Computed values

Calculations on rhombohedral HgZn3S3Te in #160 (-0.8% uniaxial strain along [1-100]) with r²SCAN (remark: doubtful: the cells may differ in a second way, such as a distortion that only some of them made, so their differences needn't come from the stated change) yield a longest distance from Hg to its first shell of neighbours of 2.844 Å.
Calculations on tetragonal YTiPt in #129 (on the lattice of YScPt) with rSCAN yield a density of states within about 0.2 eV of the Fermi level of 1.061 states/eV per atom.
With r²SCAN, we obtain for orthorhombic BeZnSeTe in #25 (+2.4% uniaxial strain along [001]) a lattice constant a of 3.948 Å, a lattice constant b of 3.979 Å, a lattice constant c of 5.821 Å, a density of 5.103 g/cm³, a mean distance to the nearest neighbour of 2.391 Å and a shortest distance from Te to its first shell of neighbours of 2.449 Å.
Calculations on trigonal InAlP2 in #156 (at 4 GPa) with PET-OMat-S+D3(BJ) (machine-learned potential) yield a lowest optical phonon at the zone centre (negative if imaginary) of 56.89 cm⁻¹, a mean lattice thermal conductivity at 300 K of 27.34 W/(m K), a lattice thermal conductivity across the c axis at 300 K of 30.50 W/(m K), a lattice thermal conductivity along the c axis at 300 K of 21.04 W/(m K) and a mean lattice thermal conductivity at 300 K with a single isotope of each element of 27.40 W/(m K).
With r²SCAN, we obtain for rhombohedral AgSn2 in #166 a lowest optical phonon at the zone centre (negative if imaginary) of 81.94 cm⁻¹.
With N12, we obtain for cubic CoSnSi in #216 a volume of 15.6 Å³/atom.
Calculations on RaCaSe2 in R-3m with HISS yield a lowest optical phonon at the zone centre (negative if imaginary) of 82.35 cm⁻¹.
With r²SCAN, we obtain for tetragonal Al3P2Sb in #119 (-1% uniaxial strain along [001]) a lowest optical phonon at the zone centre (negative if imaginary) of 90.22 cm⁻¹, a mean lattice thermal conductivity at 300 K of 35.46 W/(m K), a lattice thermal conductivity across the c axis at 300 K of 41.60 W/(m K) and a mean lattice thermal conductivity at 300 K with a single isotope of each element of 36.02 W/(m K).
Calculations on rhombohedral YMg2SbO6 in #146 with HISS yield a calculated smallest direct gap of 6.538 eV.
Calculations on cubic TaRuAs in #216 with GGA-PBEsol yield a formation energy of -0.42 eV/atom.
With optPBE-vdW, we obtain for rhombohedral Si5C2Ge3 in #160 a volume of 17.2 Å³/atom.
Calculations on cubic La3AlS in #221 with HSE yield a bulk modulus of 56 GPa.